formula  case  method  remark  O 1s binding energy shift in the initial-state approximation, relative to the O mean in the pristine film [eV]  ΔEB(O 1s, initial state) with respect to the same site in the defect-free cell [eV]
low-density amorphous InGaZnO4 (5.24 g/cm³)  O atom (of a hydroxyl; neighbours Ga at 1.93 Å (which has 3 O), In at 2.09 Å (5 O), In at 2.62 Å (6 O); H at 1.012 Å; 1.01 Å from the defect) at interstitial H (charge -1; as a hydroxyl; nearest metals Ga at 2.5 Å, In at 2.6 Å, In at 2.8 Å, In at 2.8 Å and In at 3.1 Å)  r2SCAN  not checked against measurements; a learned potential made the glass; metals trap two of the electrons, and in HSE06 such forms are almost never as stable as charge +1; without the cell's charged background, about 0.2 eV higher per unit of positive charge; with the core hole its sign may differ  0.66  0.13